We ran DFT (r2SCAN) on Al2 F9 In3 (R-3c, no. 167) and found that its pressure coefficient of the band gap dE_g/dP is -46.7 meV/GPa, its computed V(dE_g/dV) is 0.71 eV, its computed V(∂Eg^dir/∂V) is 0.64 eV and its modulus of hydrostatic compression is 15.2 GPa.

We ran DFT (r2SCAN) on Mg1 S8 Sc6 (Fm-3m, no. 225) and found that its number of electrons in occupied 3d states per Sc atom is 1.9, its number of electrons in occupied 3p states per S atom is 4.9 and its occupied S 3p band centre relative to EF is -4.95 eV.

When Ba3 Bi1 Na1 O6 (R-3c, no. 167) is calculated with r2SCAN+SOC, the spin-orbit-induced spin splitting in the valence band is 0.00 meV, the linear spin-splitting coefficient for holes is 0.00 eV Å, the conduction-band spin splitting is 0.00 meV and the spin-splitting parameter α of the conduction band is 0.00 eV Å.

When P3 Pt7 Sc1 Y2 (I-4m2, no. 119) is calculated with DFT (r2SCAN), the V/N is 17.0 A^3/atom.

We ran DFT (r2SCAN) on Al3 Cu1 La3 (C2/m, no. 12) and found that its modulus of elasticity in shear is 24.5 GPa, its Young's modulus is 62.6 GPa, its Poisson ratio is 0.28, its mass per unit volume is 5.38 g/cm3, its modulus of hydrostatic compression is 41.8 GPa and its universal anisotropy factor AU is 2.1.

When C₁₀H₁₀FN₂O₂V (C2/c, no. 15) is calculated with r2SCAN+rVV10, the computed E_gap is 3.64 eV.

When Sc2Pt3Si2 (Pbam) is calculated with DFT (r2SCAN), the interband contribution to ε2 at 0.5 eV is 0.92, the interband contribution to ε2 at 0.75 eV is 1.3, the interband contribution to ε2 at 1 eV is 14, the interband contribution to ε2 at 1.25 eV is 23, the interband contribution to ε2 at 1.5 eV is 19 and the interband contribution to ε2 at 2 eV is 27.

We ran r2SCAN+U on Ca1 Cu1 O3 Sr1 (C2/m, no. 12) and found that its ⟨q_Bader⟩(Sr) is 1.55 e, its ⟨q_Bader⟩(Ca) is 1.56 e, its ⟨q_Bader⟩(Cu) is 0.96 e and its ⟨q_Bader⟩(O) is -1.36 e.